Computed values

When HfMg₃MnN₆Ti (space group C2, No. 5) is calculated with HSE06 (remark: doubtful: it includes the strain energy of another functional's geometry), the energy of mixing from Mg3HfTi2N6 and Mg3HfMn2N6 in the C2/m structure is 7.380 meV/atom.